First-principles data

Within HSE06 on r2SCAN geometries, a Ga atom (with a share of the trapped electrons; neighbours O at 1.86, 1.87 and 2.00 Å; nearest metal In at 2.77 Å; 1.63 Å from the defect) at an O vacancy (charge 0; the missing O was bonded to 1 In and 1 Ga; nearest metals In at 1.6 Å, Ga at 1.6 Å, In at 3.2 Å, Zn at 3.6 Å and Ga at 3.8 Å) in InGaZnO₄ (amorphous, low density, 4.75 g/cm³) (remark: such values missed their lab check; a learned potential made the glass; the sign means little, as η is near 1) is found to have a ⁷¹Ga QCC (C_Q) of 18.2 MHz and an EFG asymmetry parameter η of 0.98.
Within PBE0-D3(BJ)//ωB97X-D3(BJ), the gas-phase dissociation ZrF3(NH2) → ZrF2(NH2) + F (remark: not checked against measurements) is found to have a bond dissociation energy at 0 K of 6.52 eV.
a pair of neutral Na and W atoms in vacuum (lowest electronic state identified) was studied in scalar-relativistic r2SCAN, where its energy spacing of the two most stable electronic configurations identified at an interatomic distance of 0.25 Å equals 0.77 eV, its energy spacing of the two most stable electronic configurations identified at an interatomic distance of 0.3 Å equals 0.58 eV, its energy spacing of the two most stable electronic configurations identified at an interatomic distance of 0.35 Å equals 0.82 eV, its energy spacing of the two most stable electronic configurations identified at an interatomic distance of 0.6 Å equals 0.09 eV, its energy spacing of the two most stable electronic configurations identified at an interatomic distance of 0.7 Å equals 0.53 eV and its energy spacing of the two most stable electronic configurations identified at an interatomic distance of 0.8 Å equals 0.13 eV.
Within HSE06 (relaxed in HSE06), interstitial H in amorphous In-Ga-Zn oxide (In:Ga:Zn = 3:1:2) (remark: a learned potential made the glass; not checked against measurements; some of its traps are shallow in r2SCAN, and may ionise in a larger cell) is found to have a s.d. over sites of ΔE(hydride → OH next to two trapped electrons) for q = -1 of 0.44 eV.
the gas-phase dissociative ionization e⁻ + C6H5I → Ph⁺ + I + 2 e⁻ (parent molecule: iodobenzene) was studied in r2SCAN-D4//ωB97X-D3(BJ), where its thermochemical onset at 0 K equals 10.95 eV.
Liᵢ in cubic diamond (carbon) (1×10²⁰ cm⁻³ of defects in the -1 charge state, neglecting phonon-carrier scattering) was studied in r2SCAN + T-matrix and Boltzmann transport (remark: this method missed its lab check on dopants that give free carriers), where its phonon thermal conductivity at 200 K equals 1860 W/m-K, its phonon thermal conductivity at 400 K equals 611 W/m-K and its phonon thermal conductivity at 600 K equals 461 W/m-K.
An ordered monolayer of the thiol C2H6S (R-SH → RS* + H*, R = ethyl, H* on a surface anion) on bare α-Al2O3(0001) (3.41 molecules per nm², 2 per cell) was studied in r2SCAN+rVV10 on rev-vdW-DF2 geometries (remark: this kind of calculation missed its lab check; such changes were mostly too negative), where its work function change upon coating (vacuum level shift, no band bending) equals 1.25 eV.
Within DD-PBE0 on r2SCAN+rVV10 geometries, perovskite SrTiO₃ with 1 substitutional Sr_Ti and 1 V_O in 8 formula units (minimum-energy configuration among those examined, symmetry P1, at zero applied stress) (remark: not checked against measurements) is found to have a theoretical energy gap of 3.98 eV.
Within r2SCAN, Zn at the Σ17 (530)[001] symmetric tilt grain boundary in bcc Mo (substituting for Mo 0.5 Å from the boundary plane, one solute atom per 0.87 nm²) (remark: this method missed its lab check) is found to have an E_seg vs. substitutional solute in bulk Mo (E_seg < 0: segregation favored) of -0.55 eV.
Within HISS, a Si dangling bond (backed by two Ge and one Si) with Al in place of the Si near the interface of HfO2/SiO2 on Si0.75Ge0.25(001) strained to Si (depth 0.6 Å in Si₀.₇₅Ge₀.₂₅, interface 4 = lower (001) Si₀.₇₅Ge₀.₂₅ face meeting SiO₂) (remark: one site in one model; shallow levels aren't counted; the defect moves or rebonds away from this site) is found to have an energetically favoured charge state with EF at the top of the Si₀.₇₅Ge₀.₂₅ valence band of 0.00 e and a charge state with the lowest formation energy for EF at the CBM of Si₀.₇₅Ge₀.₂₅ of -2 e.
The etch step (*O)2Si(OH)2 + COF2(g) → (*O)2SiF(OH) + COF(OH)(g) (COF2 replacing OH) on α-quartz SiO2(0001) with 9.7 geminal silanols per nm² (1.44 nm² cell) was studied in transition-state theory on ωB97M-V//r2SCAN+rVV10 (remark: r2SCAN+rVV10 missed its lab check on barriers), where its log10 of the rate per empty site in s⁻¹ for gas-phase reactant at 1 Torr crossing the barrier at 25 °C equals -15.4, its log10 of the rate per empty site in s⁻¹ for gas-phase reactant at 1 Torr crossing the barrier at 250 °C equals -8.8, its log10 of the rate per empty site in s⁻¹ for gas-phase reactant at 1 Torr crossing the barrier at 600 °C equals -5.1, its base-10 logarithm of the forward rate constant in s⁻¹ at 25 °C, with the adsorbed state as the initial state equals -9.5, its base-10 logarithm of the forward rate constant in s⁻¹ at 250 °C, with the adsorbed state as the initial state equals -1.0 and its base-10 logarithm of the forward rate constant in s⁻¹ at 600 °C, with the adsorbed state as the initial state equals 3.5.
the F⁻ + PCl₂⁺ ion-pair channel of gas-phase PFCl₂ under electron impact was studied in r2SCAN-D4//ωB97X-D3(BJ) (remark: not checked against measurements), where its thermochemical onset at 0 K equals 10.31 eV.